When the reaction Si3H8* → SiH3SiH2SiH2* + H* on Si-terminated NbSi2(10-12) precovered with 3.9 N(CH3)2 per nm² (1.53 nm² cell) is calculated with harmonic transition-state theory on RPBE//rev-vdW-DF2 (remark: the layer rearranges into a higher form than its reference, and a lower one may exist; an adsorbate has partly split; an adsorbed state may be short-lived; the surface itself rearranges), the log10 of the backward rate constant in s⁻¹ (300 °C, per site at unit coverages) is 8.6.
When the reaction SiI3OC(CH3)(CHC(CH3)(O))* → acac* + SiI3* on Co/Si-terminated CoSi2(110) (acac: acetylacetonate) is calculated with harmonic transition-state theory on RPBE//rev-vdW-DF2 (remark: a lower path, on which other bonds change too, may exist), the log10 of the backward rate constant in s⁻¹ (300 °C, per site at unit coverages) is -3.4 and the log10 of the reaction probability per collision from the gas (300 °C) is -14.4.
When the reaction Si3H8* → SiH3SiH2* + SiH3* on Ni-terminated δ-Ni2Si(100) (axes b < a < c) precovered with 5.7 Cl per nm² (1.05 nm² cell) is calculated with harmonic transition-state theory on rev-vdW-DF2 (remark: this method missed its lab check on clean surfaces' barriers; the layer rearranges into a higher form than its reference, and a lower one may exist; an adsorbate has partly split; only an estimate, as no saddle converged), the log10 of the backward rate constant in s⁻¹ (300 °C, per site at unit coverages) is -6.4.
We ran harmonic transition-state theory on optB88-vdW//rev-vdW-DF2 on *Ni(CO)4 decomposition to *Ni(CO)3 + *CO over the Si-terminated (111) facet of NiSi2 already covered by 15.6 Ni adatoms per nm² (1.15 nm² surface supercell) (remark: the same calculation in rev-vdW-DF2 missed its lab check on clean surfaces' barriers; the saddle is mainly another motion than the bond's breaking) and found that its log10 of the backward rate constant in s⁻¹ (300 °C, per site at unit coverages) is -12.0 and its log10 of the reaction probability per collision from the gas (300 °C) is 0.0.
We ran harmonic transition-state theory on RPBE//rev-vdW-DF2 on splitting of HCOOH* into HCO* and OH* on the (211) face of rhodium with preadsorbed chlorine at 5.6 × 10¹⁴ cm⁻² (1.07 nm² surface supercell) (remark: the barrier may be too high, as the path starts above the reactants' lowest state; the layer rearranges into a higher form than its reference, and a lower one may exist) and found that its log10 of the backward rate constant in s⁻¹ (300 °C, per site at unit coverages) is 5.4 and its log10 of the reaction probability per collision from the gas (300 °C, if the layer doesn't block it) is -18.8.
We ran harmonic transition-state theory on rev-vdW-DF2 on the elementary step Al(CH3)3* ⟶ Al(CH3)2* + CH3* on RuAl(100) (Al termination) precovered with 1.9 PF3/nm² (1.07 nm² surface supercell) (remark: this method missed its lab check on clean surfaces' barriers) and found that its log10 of the backward rate constant in s⁻¹ (300 °C, per site at unit coverages) is 9.0 and its log10 of the reaction probability per collision from the gas (300 °C, if the layer doesn't block it) is 0.0.
We ran harmonic transition-state theory on optB88-vdW//rev-vdW-DF2 on AlH(CH3)2* → Al(CH3)2* + H* on Ni-precovered Al/Ni-terminated NiAl(110) (22.4 Ni/nm²) (0.94 nm² surface supercell) (remark: the same calculation in rev-vdW-DF2 missed its lab check on clean surfaces' barriers; an adsorbed state may be short-lived) and found that its log10 of the backward rate constant in s⁻¹ (300 °C, per site at unit coverages) is 9.6.
We ran harmonic transition-state theory on RPBE//rev-vdW-DF2 on the reaction Ir(cod)(Cp)* + H* → Ir(cod)* + CpH* on Ir(211) (cod: 1,5-cyclooctadiene) (remark: the saddle is only one stage's, and another may be higher; the barrier may be far too high, as the path may not begin at the reactant's lowest pose; DFT didn't follow the whole path) and found that its log10 of the backward rate constant in s⁻¹ (300 °C, per site at unit coverages) is -26.5.
We ran harmonic transition-state theory on RPBE//rev-vdW-DF2 on the reaction Ru(Cp)* → Ru(cyclo[CCHCHCHCH])* + H* on Ru(10-11) (remark: an adsorbate's ring lies on the surface, and has nearly left its metal) and found that its log10 of the backward rate constant in s⁻¹ (300 °C, per site at unit coverages) is 6.9.
We ran harmonic transition-state theory on r2SCAN+rVV10//rev-vdW-DF2 on the surface reaction between Al(CH3)3* and CoCl2* giving Al(CH3)3Cl* and CoCl* on cobalt (0001) (remark: the same calculation in rev-vdW-DF2 missed its lab check on barriers; a bond is so stretched that an adsorbate may be little more than its pieces; its magnetic state may differ from rev-vdW-DF2's; only an estimate, as no saddle converged; a reactant or product has no intact minimum) and found that its log10 of the backward rate constant in s⁻¹ (300 °C, per site at unit coverages) is -3.4.
We ran harmonic transition-state theory on rev-vdW-DF2 on H2O2* → 2 OH* on acac-precovered Mo(110) (2.3 acac/nm²) (1.75 nm² cell, acac: acetylacetonate) (remark: this method missed its lab check on clean surfaces' barriers; the layer rearranges into a lower form than its reference; the layer has a lower arrangement that the search missed; no saddle, as the path falls straight to the products; may be too fast, as any rise to the separated fragments isn't counted; a reactant or product has no intact minimum) and found that its log10 of the backward rate constant in s⁻¹ (300 °C, per site at unit coverages) is -28.6.
When the SiH2Cl2* → SiHCl2* + H* elementary reaction on Si-terminated IrSi ((011) facet, axes b < a < c) with an Cl precoverage of 8.9 per nm² (1.57 nm² surface supercell) is calculated with harmonic transition-state theory on RPBE//rev-vdW-DF2 (remark: the layer rearranges into a higher form than its reference, and a lower one may exist; an adsorbed state may be short-lived), the log10 of the backward rate constant in s⁻¹ (300 °C, per site at unit coverages) is 2.0.
When SiCl2* dissociation into SiCl* + Cl* on ScSi(010) (Sc/Si termination, c < a < b setting) is calculated with harmonic transition-state theory on r2SCAN+rVV10//rev-vdW-DF2 (remark: the same calculation in rev-vdW-DF2 missed its lab check on barriers; a bond is so stretched that an adsorbate may be little more than its pieces; the saddle is mainly another motion than the bond's breaking), the log10 of the backward rate constant in s⁻¹ (300 °C, per site at unit coverages) is 0.7.
When the reaction Si3H8* → SiH3SiHSiH3* + H* on Si-terminated TaSi2(10-12) precovered with 7.9 CH3 per nm² (1.53 nm² surface supercell) is calculated with harmonic transition-state theory on RPBE//rev-vdW-DF2 (remark: the surface itself rearranges; the layer rearranges into a higher form than its reference, and a lower one may exist; an adsorbed state may be short-lived; the layer has a lower arrangement that the search missed; the saddle has no imaginary mode on a rigid slab; counts from the reactant's rearranged layer; the top may be too high, as its layer is in a higher form than the reactant's; the saddle is mainly another motion than the bond's breaking; further bonds break past the saddle), the log10 of the backward rate constant in s⁻¹ (300 °C, per site at unit coverages) is -6.7.
We ran harmonic transition-state theory on rev-vdW-DF2 on the SiH2Cl2* → SiHCl2* + H* step on a NiSi(111) slab with Ni/Si termination and 1.9 Me-amd per nm² already adsorbed (1.54 nm² cell, Me-amd: N,N'-dimethylacetamidinate) (remark: this method missed its lab check on clean surfaces' barriers; the layer rearranges into a higher form than its reference, and a lower one may exist; the barrier may be too high, as the path starts above the reactants' lowest state; the search may have missed a lower arrangement of the layer; the saddle is mainly another motion than the bond's breaking) and found that its log10 of the backward rate constant in s⁻¹ (300 °C, per site at unit coverages) is -1.1.
We ran harmonic transition-state theory on RPBE//rev-vdW-DF2 on Ta(CH3O)4(NH2)(ads) → Ta(CH3O)3(NH2)(ads) + CH3O(ads) on ε-TaN(10-11) (N termination) and found that its log10 of the backward rate constant in s⁻¹ (300 °C, per site at unit coverages) is -0.5.